Calculated properties

Formula, Space group, System, Method, Result
InGa2AlO6, C2/c, "(110) surface, ending in O over In", DFT-r2SCAN, filled surface-state position with respect to the VB maximum 0.16 eV; isotropic part of the surface stress tensor (positive for tension) 1.7 N/m
C20H26O16Zn2, P-1, "(100) surface, ending in Zn over O, from the bulk band edges", DFT-HSE06, ionization potential (IP) 6.79 eV